First-principles data

We ran r2SCAN on r2SCAN+rVV10 geometries on an isolated slab with 5 metal-atom layers built from bulk ferroelectric Pca21 HfO$_{2}$ in the (101) orientation (polar along c, both faces bare) (remark: not checked against measurements; includes the effect of the field from its faces' net charge; it may have no barrier to the lower form; only metastable) and found that its slab energy in excess of the bulk crystal divided by the total area of both surfaces is 2.141 J/m² and its ΔE vs. bulk monoclinic (P21/c) is 1034.4 meV per cation.

We ran PBEsol on r2SCAN+rVV10 geometries on an unsupported 2-cation-layer ZrO$_{2}$ (010) slab cleaved from the antipolar Pbca phase (Miller indices referred to a 10.1 × 5.3 × 5.1 Å cell, clean surface) (remark: not checked against measurements; the film left that phase as it relaxed, and what it became depends on the search) and found that its slab energy in excess of the bulk crystal divided by the total area of both surfaces is 1.174 J/m², its ΔE vs. bulk monoclinic (P21/c) is 979.1 meV per cation and its magnitude of the vacuum-level step across the film is 0.00 eV.

When an isolated slab with 8 metal-atom layers built from bulk ferroelectric Pca21 Hf$_{0.5}$Zr$_{0.5}$O$_{2}$ in the (101) orientation (spontaneous polarization along c, Hf and Zr on alternating atomic planes, 2:1 F-for-O exchange, 3 O replaced per 37 Å² of each surface) is calculated with r2SCAN+rVV10 (remark: not checked against measurements; includes the effect of the field from its faces' net charge), the slab excess energy over the bulk crystal and isolated HF and H$_{2}$O at 0 K, divided by the combined area of both faces is -0.816 J/m², the energy with respect to the bulk monoclinic (P21/c) phase and isolated HF and H$_{2}$O molecules at 0 K is -195.5 meV per cation and the E(products) − E(reactants) per O replaced by 2 F when the clean slab reacts with HF and liberates H$_{2}$O is -2.314 eV.